compound; case; method; remark; result
non-crystalline Ga-Zn oxide of metal composition Ga:Zn = 1:5; "O atom (of a hydroxyl; neighbours Zn at 1.99 Å (which has 4 O), Zn at 2.03 Å (4 O), Zn at 2.31 Å (5 O); H at 0.966 Å; 0.97 Å from the defect) at an O vacancy holding two H (charge +2; as one H on metal and a hydroxyl; the missing O was bonded to 4 Zn; nearest metals Zn at 1.9 Å, Zn at 1.9 Å, Zn at 2.3 Å, Zn at 2.9 Å and Zn at 3.1 Å)"; r2SCAN; "not checked against measurements; a learned potential made the glass; without the cell's charged background, about 0.2 eV higher per unit of positive charge; with the core hole its sign may differ"; "initial-state O 1s core-level binding energy shift relative to the O average in the defect-free film 0.68 eV; initial-state oxygen 1s core-electron binding energy minus that of the same atom without the defect 1.25 eV"
non-crystalline In-Zn oxide of metal composition In:Zn = 5:1; "O atom (bonded to 2 In and 2 Zn; 3.72 Å from the defect) at interstitial H (charge +1; as a hydroxyl; nearest metals Zn at 2.3 Å, Zn at 2.3 Å, In at 2.5 Å, In at 2.6 Å and In at 2.7 Å)"; r2SCAN; "not checked against measurements; a learned potential made the glass; without the cell's charged background, about 0.2 eV higher per unit of positive charge; with the core hole its sign may differ"; "initial-state O 1s core-level binding energy shift relative to the O average in the defect-free film 0.09 eV; initial-state oxygen 1s core-electron binding energy minus that of the same atom without the defect 0.19 eV"
amorphous indium gallium zinc oxide with an atomic ratio of In:Ga:Zn = 3:1:2; "O atom (bonded to 1 In, 1 Ga and 2 Zn; 3.06 Å from the defect) at an O vacancy holding two H (charge +2; as one H on metal and a hydroxyl; the missing O was bonded to 1 In and 2 Zn; nearest metals Zn at 1.9 Å, Zn at 2.0 Å, In at 2.1 Å, In at 3.3 Å and Ga at 3.4 Å)"; r2SCAN; "not checked against measurements; a learned potential made the glass; without the cell's charged background, about 0.2 eV higher per unit of positive charge; with the core hole its sign may differ"; "initial-state O 1s core-level binding energy shift relative to the O average in the defect-free film 0.61 eV; initial-state oxygen 1s core-electron binding energy minus that of the same atom without the defect 0.22 eV"
amorphous InGaZnO4 (cooled at 3 K/ps); "O atom (bonded to 1 In, 1 Ga and 1 Zn; 2.85 Å from the defect) at an O vacancy (charge 0; the missing O was bonded to 1 In, 1 Ga and 1 Zn; nearest metals Ga at 1.6 Å, Zn at 1.6 Å, In at 1.9 Å, Ga at 3.5 Å and Ga at 3.6 Å)"; r2SCAN; "not checked against measurements; a learned potential made the glass; with the core hole its sign may differ"; "initial-state O 1s core-level binding energy shift relative to the O average in the defect-free film -0.01 eV; initial-state oxygen 1s core-electron binding energy minus that of the same atom without the defect 0.09 eV"
amorphous Ga-Zn oxide (Ga:Zn = 5:1); "O atom (bonded to 3 Ga; 2.87 Å from the defect) at an O vacancy holding one H (charge +1; as H on metal; the missing O was bonded to 3 Ga; nearest metals Ga at 1.9 Å, Ga at 2.0 Å, Ga at 2.1 Å, Ga at 3.0 Å and Ga at 3.5 Å)"; r2SCAN; "not checked against measurements; a learned potential made the glass; without the cell's charged background, about 0.2 eV higher per unit of positive charge; with the core hole its sign may differ"; "initial-state O 1s core-level binding energy shift relative to the O average in the defect-free film -0.32 eV; initial-state oxygen 1s core-electron binding energy minus that of the same atom without the defect -0.21 eV"
a-In2O3; "O atom (bonded to 3 In; 3.49 Å from the defect) at interstitial H (charge -1; as a hydroxyl; nearest metals In at 2.7 Å, In at 2.8 Å, In at 2.9 Å, In at 3.2 Å and In at 3.7 Å)"; r2SCAN; "not checked against measurements; a learned potential made the glass; metals trap two of the electrons, and in HSE06 such forms are almost never as stable as charge +1; without the cell's charged background, about 0.2 eV higher per unit of positive charge; with the core hole its sign may differ"; "initial-state O 1s core-level binding energy shift relative to the O average in the defect-free film -0.10 eV; initial-state oxygen 1s core-electron binding energy minus that of the same atom without the defect -0.22 eV"
amorphous indium gallium zinc oxide with an atomic ratio of In:Ga:Zn = 1:4:1; "O atom (bonded to 3 Ga and 1 Zn; 3.49 Å from the defect) at an O vacancy holding two H (charge +2; as one H on metal and a hydroxyl; the missing O was bonded to 3 Ga and 1 Zn; nearest metals Ga at 1.8 Å, Ga at 2.0 Å, Ga at 2.4 Å, Zn at 2.7 Å and Ga at 3.5 Å)"; r2SCAN; "not checked against measurements; a learned potential made the glass; without the cell's charged background, about 0.2 eV higher per unit of positive charge; with the core hole its sign may differ"; "initial-state O 1s core-level binding energy shift relative to the O average in the defect-free film 0.28 eV; initial-state oxygen 1s core-electron binding energy minus that of the same atom without the defect 0.14 eV"
non-crystalline In-Ga oxide of metal composition In:Ga = 2:1; "O atom (bonded to 3 In and 1 Ga; 3.10 Å from the defect) at interstitial H (charge +1; as a hydroxyl; nearest metals In at 2.5 Å, In at 2.5 Å, In at 2.8 Å, In at 3.0 Å and In at 3.1 Å)"; r2SCAN; "not checked against measurements; a learned potential made the glass; without the cell's charged background, about 0.2 eV higher per unit of positive charge; with the core hole its sign may differ"; "initial-state O 1s core-level binding energy shift relative to the O average in the defect-free film 0.51 eV; initial-state oxygen 1s core-electron binding energy minus that of the same atom without the defect 0.32 eV"
non-crystalline Ga-Zn oxide of metal composition Ga:Zn = 1:2; "O atom (bonded to 4 Zn; 2.13 Å from the defect) at an O vacancy with one H 3.9 Å away (charge -1; as H on metal; the missing O was bonded to 4 Zn; the metals nearest to the vacant site are Zn at 1.6 Å, Zn at 1.8 Å, Zn at 1.9 Å, Zn at 2.1 Å and Zn at 2.9 Å)"; r2SCAN; "not checked against measurements; a learned potential made the glass; it may ionize in a larger cell; metals trap two of the electrons, and in HSE06 such forms are almost never as stable as charge +1; without the cell's charged background, about 0.2 eV higher per unit of positive charge; with the core hole its sign may differ"; "initial-state O 1s core-level binding energy shift relative to the O average in the defect-free film -0.25 eV; initial-state oxygen 1s core-electron binding energy minus that of the same atom without the defect -0.29 eV"
non-crystalline In-Zn oxide of metal composition In:Zn = 2:1; "O atom (bonded to 4 In; 3.51 Å from the defect) at interstitial H (charge +1; as a hydroxyl; nearest metals Zn at 2.4 Å, In at 2.6 Å, Zn at 2.8 Å, In at 2.9 Å and In at 2.9 Å)"; r2SCAN; "not checked against measurements; a learned potential made the glass; without the cell's charged background, about 0.2 eV higher per unit of positive charge; with the core hole its sign may differ"; "initial-state O 1s core-level binding energy shift relative to the O average in the defect-free film -0.25 eV; initial-state oxygen 1s core-electron binding energy minus that of the same atom without the defect 0.12 eV"
amorphous indium gallium zinc oxide with an atomic ratio of In:Ga:Zn = 1:3:2; "O atom (bonded to 1 In and 2 Ga; 3.75 Å from the defect) at an O vacancy (charge +2; the missing O was bonded to 1 In and 2 Ga; nearest metals In at 2.2 Å, Ga at 2.4 Å, Ga at 2.8 Å, Ga at 2.9 Å and Zn at 3.0 Å)"; r2SCAN; "not checked against measurements; a learned potential made the glass; without the cell's charged background, about 0.2 eV higher per unit of positive charge; with the core hole its sign may differ"; "initial-state O 1s core-level binding energy shift relative to the O average in the defect-free film 0.26 eV; initial-state oxygen 1s core-electron binding energy minus that of the same atom without the defect 0.42 eV"
amorphous indium gallium zinc oxide with an atomic ratio of In:Ga:Zn = 1:2:1; "O atom (bonded to 2 Ga; 1.75 Å from the defect) at interstitial H (charge -1; as a hydroxyl; nearest metals Zn at 2.3 Å, Ga at 2.6 Å, In at 2.7 Å, In at 2.7 Å and In at 2.8 Å)"; r2SCAN; "not checked against measurements; a learned potential made the glass; metals trap two of the electrons, and in HSE06 such forms are almost never as stable as charge +1; includes a lasting rearrangement of the glass; without the cell's charged background, about 0.2 eV higher per unit of positive charge; with the core hole its sign may differ"; "initial-state O 1s core-level binding energy shift relative to the O average in the defect-free film -0.02 eV; initial-state oxygen 1s core-electron binding energy minus that of the same atom without the defect 0.90 eV"
non-crystalline In-Zn oxide of metal composition In:Zn = 1:5; "O atom (bonded to 4 Zn; 3.62 Å from the defect) at interstitial H (charge -1; as a hydroxyl; nearest metals Zn at 2.4 Å, Zn at 2.4 Å, Zn at 2.7 Å, Zn at 2.7 Å and Zn at 3.0 Å)"; r2SCAN; "not checked against measurements; a learned potential made the glass; it may ionize in a larger cell; metals trap two of the electrons, and in HSE06 such forms are almost never as stable as charge +1; includes a lasting rearrangement of the glass; without the cell's charged background, about 0.2 eV higher per unit of positive charge; with the core hole its sign may differ"; "initial-state O 1s core-level binding energy shift relative to the O average in the defect-free film 0.49 eV; initial-state oxygen 1s core-electron binding energy minus that of the same atom without the defect 0.04 eV"
non-crystalline In-Zn oxide of metal composition In:Zn = 1:1; "O atom (bonded to 2 In and 2 Zn; 3.84 Å from the defect) at interstitial H (charge +1; as a hydroxyl; nearest metals In at 2.6 Å, Zn at 2.6 Å, In at 2.6 Å, In at 2.7 Å and In at 3.2 Å)"; r2SCAN; "not checked against measurements; a learned potential made the glass; without the cell's charged background, about 0.2 eV higher per unit of positive charge; with the core hole its sign may differ"; "initial-state O 1s core-level binding energy shift relative to the O average in the defect-free film 0.15 eV; initial-state oxygen 1s core-electron binding energy minus that of the same atom without the defect 0.08 eV"
amorphous Ga2O3; "O atom (bonded to 3 Ga; 3.17 Å from the defect) at an O vacancy (charge 0; the missing O was bonded to 2 Ga; nearest metals Ga at 1.4 Å, Ga at 1.6 Å, Ga at 2.7 Å, Ga at 3.6 Å and Ga at 3.6 Å)"; r2SCAN; "not checked against measurements; a learned potential made the glass; with the core hole its sign may differ"; "initial-state O 1s core-level binding energy shift relative to the O average in the defect-free film -0.06 eV; initial-state oxygen 1s core-electron binding energy minus that of the same atom without the defect -0.10 eV"
amorphous indium gallium zinc oxide with an atomic ratio of In:Ga:Zn = 3:2:1; "O atom (bonded to 2 In and 1 Ga; to 2 In and 2 Ga without the defect; 3.34 Å from the defect) at an O vacancy (charge +2; the missing O was bonded to 3 In; nearest metals In at 2.0 Å, In at 2.3 Å, In at 2.4 Å, Ga at 3.1 Å and Ga at 3.4 Å)"; r2SCAN; "not checked against measurements; a learned potential made the glass; without the cell's charged background, about 0.2 eV higher per unit of positive charge; with the core hole its sign may differ"; "initial-state O 1s core-level binding energy shift relative to the O average in the defect-free film 0.03 eV; initial-state oxygen 1s core-electron binding energy minus that of the same atom without the defect -0.09 eV"
non-crystalline In-Ga oxide of metal composition In:Ga = 1:5; "O atom (bonded to 3 Ga; 3.93 Å from the defect) at interstitial H (charge -1; as a hydroxyl; nearest metals Ga at 2.6 Å, In at 2.7 Å, Ga at 2.8 Å, Ga at 2.9 Å and Ga at 3.2 Å)"; r2SCAN; "not checked against measurements; a learned potential made the glass; metals trap two of the electrons, and in HSE06 such forms are almost never as stable as charge +1; includes a lasting rearrangement of the glass; without the cell's charged background, about 0.2 eV higher per unit of positive charge; with the core hole its sign may differ"; "initial-state O 1s core-level binding energy shift relative to the O average in the defect-free film 0.11 eV; initial-state oxygen 1s core-electron binding energy minus that of the same atom without the defect -0.17 eV"
non-crystalline In-Zn oxide of metal composition In:Zn = 1:2; "O atom (bonded to 1 In and 3 Zn; 3.68 Å from the defect) at interstitial H (charge +1; as a hydroxyl; nearest metals Zn at 2.2 Å, In at 2.5 Å, In at 2.7 Å, Zn at 2.8 Å and Zn at 2.9 Å)"; r2SCAN; "not checked against measurements; a learned potential made the glass; without the cell's charged background, about 0.2 eV higher per unit of positive charge; with the core hole its sign may differ"; "initial-state O 1s core-level binding energy shift relative to the O average in the defect-free film 0.21 eV; initial-state oxygen 1s core-electron binding energy minus that of the same atom without the defect 0.20 eV"
amorphous indium gallium zinc oxide with an atomic ratio of In:Ga:Zn = 2:1:3; "O atom (neighbours Zn at 1.95 Å (which has 5 O), In at 2.08 Å (5 O), In at 2.10 Å (5 O); 2.4 Å from the defect) at interstitial H (charge -1; as H on metal; nearest metals In at 1.9 Å, In at 2.5 Å, In at 2.5 Å, Zn at 2.5 Å and Ga at 2.7 Å)"; r2SCAN; "not checked against measurements; a learned potential made the glass; usually not the lowest form at this charge; without the cell's charged background, about 0.2 eV higher per unit of positive charge; with the core hole its sign may differ"; "initial-state O 1s core-level binding energy shift relative to the O average in the defect-free film -0.50 eV; initial-state oxygen 1s core-electron binding energy minus that of the same atom without the defect -0.47 eV"
amorphous indium gallium zinc oxide with an atomic ratio of In:Ga:Zn = 2:3:1; "O atom (bonded to 1 In and 2 Ga; 3.36 Å from the defect) at an O vacancy (charge +2; the missing O was bonded to 2 In, 1 Ga and 1 Zn; nearest metals In at 2.3 Å, In at 2.6 Å, Zn at 2.7 Å, Ga at 2.7 Å and In at 3.4 Å)"; r2SCAN; "not checked against measurements; a learned potential made the glass; without the cell's charged background, about 0.2 eV higher per unit of positive charge; with the core hole its sign may differ"; "initial-state O 1s core-level binding energy shift relative to the O average in the defect-free film 0.28 eV; initial-state oxygen 1s core-electron binding energy minus that of the same atom without the defect 0.11 eV"
amorphous In-Ga-Zn oxide (In:Ga:Zn = 1:1:2); "O atom (bonded to 1 In and 3 Zn; 3.28 Å from the defect) at interstitial H (charge +1; as a hydroxyl; nearest metals Zn at 2.3 Å, Zn at 2.4 Å, Ga at 2.8 Å, Zn at 3.1 Å and Ga at 3.2 Å)"; r2SCAN; "not checked against measurements; a learned potential made the glass; without the cell's charged background, about 0.2 eV higher per unit of positive charge; with the core hole its sign may differ"; "initial-state O 1s core-level binding energy shift relative to the O average in the defect-free film 0.58 eV; initial-state oxygen 1s core-electron binding energy minus that of the same atom without the defect 0.16 eV"
amorphous In-Zn oxide (In:Zn = 1:3); "O atom (of a hydroxyl; neighbours Zn at 1.99 Å (which has 4 O), Zn at 1.99 Å (3 O), Zn at 2.25 Å (4 O); H at 0.993 Å; 0.99 Å from the defect) at an O vacancy holding two H (charge +2; as one H on metal and a hydroxyl; the missing O was bonded to 4 Zn; nearest metals Zn at 1.9 Å, Zn at 1.9 Å, Zn at 2.1 Å, Zn at 3.2 Å and Zn at 3.4 Å)"; r2SCAN; "not checked against measurements; a learned potential made the glass; without the cell's charged background, about 0.2 eV higher per unit of positive charge; with the core hole its sign may differ"; "initial-state O 1s core-level binding energy shift relative to the O average in the defect-free film 1.26 eV; initial-state oxygen 1s core-electron binding energy minus that of the same atom without the defect 1.43 eV"
non-crystalline Ga-Zn oxide of metal composition Ga:Zn = 2:1; "O atom (bonded to 2 Ga and 1 Zn; 3.28 Å from the defect) at an O vacancy holding two H (charge +2; as one H on metal and a hydroxyl; the missing O was bonded to 2 Ga and 1 Zn; nearest metals Ga at 1.8 Å, Ga at 1.9 Å, Zn at 3.2 Å, Ga at 3.4 Å and Ga at 3.5 Å)"; r2SCAN; "not checked against measurements; a learned potential made the glass; without the cell's charged background, about 0.2 eV higher per unit of positive charge; with the core hole its sign may differ"; "initial-state O 1s core-level binding energy shift relative to the O average in the defect-free film 0.06 eV; initial-state oxygen 1s core-electron binding energy minus that of the same atom without the defect -0.02 eV"
amorphous In-Ga-Zn oxide (In:Ga:Zn = 1:1:4); O vacancy (charge 0); r2SCAN; "not checked against measurements; a learned potential made the glass; with the core hole its sign may differ; some sites may ionize in a larger cell; some sites include a lasting rearrangement of the glass"; "initial-state O 1s BE shift (avg. over O within 4 Å of the defect vs. same atoms without it, avg. of 25 sites) 0.01 eV; initial-state O 1s core-level shift (CLS) in binding energy, averaged over O within a 4 Å radius of the defect versus the same atoms in the pristine host, lowest among 25 defect sites -0.27 eV; defect-induced change in the average initial-state 1s binding energy of the same oxygen atoms within 4 Å of the defect (maximum across 25 sites) 0.21 eV; 1σ spread of the initial-state O 1s core-level shift over 25 defect sites, each averaged over all O within 4 Å of the defect, referenced to the same atoms without the defect 0.10 eV"
non-crystalline In-Ga oxide of metal composition In:Ga = 3:1; "O atom (bonded to 3 In and 1 Ga; 2.95 Å from the defect) at an O vacancy (charge 0; the missing O was bonded to 4 In; nearest metals In at 1.7 Å, In at 2.3 Å, In at 2.6 Å, In at 2.7 Å and Ga at 2.9 Å)"; r2SCAN; "not checked against measurements; a learned potential made the glass; it may ionize in a larger cell; with the core hole its sign may differ"; "initial-state O 1s core-level binding energy shift relative to the O average in the defect-free film 0.17 eV; initial-state oxygen 1s core-electron binding energy minus that of the same atom without the defect 0.06 eV"
amorphous indium gallium zinc oxide with an atomic ratio of In:Ga:Zn = 3:1:1; "O atom (bonded to 2 In, 1 Ga and 1 Zn; 2.95 Å from the defect) at interstitial H (charge +1; as a hydroxyl; nearest metals Zn at 2.4 Å, In at 2.6 Å, In at 2.7 Å, In at 2.8 Å and In at 3.4 Å)"; r2SCAN; "not checked against measurements; a learned potential made the glass; without the cell's charged background, about 0.2 eV higher per unit of positive charge; with the core hole its sign may differ"; "initial-state O 1s core-level binding energy shift relative to the O average in the defect-free film 0.61 eV; initial-state oxygen 1s core-electron binding energy minus that of the same atom without the defect 0.23 eV"
non-crystalline Ga-Zn oxide of metal composition Ga:Zn = 1:1; "O atom (bonded to 1 Ga and 2 Zn; 2.64 Å from the defect) at an O vacancy (charge 0; the missing O was bonded to 2 Ga and 1 Zn; nearest metals Zn at 1.4 Å, Ga at 1.7 Å, Ga at 3.0 Å, Ga at 3.1 Å and Ga at 3.4 Å)"; r2SCAN; "not checked against measurements; a learned potential made the glass; with the core hole its sign may differ"; "initial-state O 1s core-level binding energy shift relative to the O average in the defect-free film -0.49 eV; initial-state oxygen 1s core-electron binding energy minus that of the same atom without the defect -0.01 eV"
non-crystalline In-Ga oxide of metal composition In:Ga = 1:2; "O atom (bonded to 2 In and 1 Ga; to 3 In and 1 Ga without the defect; 3.96 Å from the defect) at an O vacancy holding one H (charge -1; as H on metal; the missing O was bonded to 3 In and 1 Ga; nearest metals Ga at 1.8 Å, In at 2.2 Å, In at 2.4 Å, In at 2.7 Å and Ga at 2.8 Å)"; r2SCAN; "not checked against measurements; a learned potential made the glass; metals trap two of the electrons, and in HSE06 such forms are almost never as stable as charge +1; includes a lasting rearrangement of the glass; without the cell's charged background, about 0.2 eV higher per unit of positive charge; with the core hole its sign may differ"; "initial-state O 1s core-level binding energy shift relative to the O average in the defect-free film -0.55 eV; initial-state oxygen 1s core-electron binding energy minus that of the same atom without the defect -0.23 eV"
non-crystalline In-Ga oxide of metal composition In:Ga = 1:1; "O atom (bonded to 3 In and 1 Ga; 3.54 Å from the defect) at an O vacancy (charge +2; the missing O was bonded to 1 In and 2 Ga; nearest metals Ga at 1.8 Å, Ga at 2.3 Å, In at 2.5 Å, In at 3.1 Å and In at 3.4 Å)"; r2SCAN; "not checked against measurements; a learned potential made the glass; without the cell's charged background, about 0.2 eV higher per unit of positive charge; with the core hole its sign may differ"; "initial-state O 1s core-level binding energy shift relative to the O average in the defect-free film -0.23 eV; initial-state oxygen 1s core-electron binding energy minus that of the same atom without the defect -0.06 eV"
amorphous indium gallium zinc oxide with an atomic ratio of In:Ga:Zn = 2:1:2; "O atom (bonded to 2 In and 1 Ga; 3.08 Å from the defect) at an O vacancy holding two H (charge 0; as two H on metals; the missing O was bonded to 1 In, 1 Ga and 1 Zn; nearest metals Ga at 1.7 Å, Zn at 2.1 Å, In at 2.2 Å, Zn at 3.4 Å and Ga at 3.5 Å)"; r2SCAN; "not checked against measurements; a learned potential made the glass; with the core hole its sign may differ"; "initial-state O 1s core-level binding energy shift relative to the O average in the defect-free film -0.17 eV; initial-state oxygen 1s core-electron binding energy minus that of the same atom without the defect 0.07 eV"
amorphous In-Ga-Zn oxide (In:Ga:Zn = 4:2:3); "O atom (bonded to 3 In and 1 Zn; 2.92 Å from the defect) at an O vacancy (charge +2; the missing O was bonded to 4 In; nearest metals In at 2.3 Å, In at 2.5 Å, In at 2.6 Å, Zn at 3.2 Å and In at 3.4 Å)"; r2SCAN; "not checked against measurements; a learned potential made the glass; without the cell's charged background, about 0.2 eV higher per unit of positive charge; with the core hole its sign may differ"; "initial-state O 1s core-level binding energy shift relative to the O average in the defect-free film -0.02 eV; initial-state oxygen 1s core-electron binding energy minus that of the same atom without the defect 0.18 eV"
amorphous indium gallium zinc oxide with an atomic ratio of In:Ga:Zn = 1:3:6; "O atom (bonded to 4 Zn; 2.60 Å from the defect) at an O vacancy holding one H (charge -1; as H on metal; the missing O was bonded to 1 Ga and 3 Zn; nearest metals Zn at 1.5 Å, Ga at 1.7 Å, Zn at 2.0 Å, Zn at 2.3 Å and Ga at 3.5 Å)"; r2SCAN; "not checked against measurements; a learned potential made the glass; metals trap two of the electrons, and in HSE06 such forms are almost never as stable as charge +1; without the cell's charged background, about 0.2 eV higher per unit of positive charge; with the core hole its sign may differ"; "initial-state O 1s core-level binding energy shift relative to the O average in the defect-free film 0.12 eV; initial-state oxygen 1s core-electron binding energy minus that of the same atom without the defect -0.34 eV"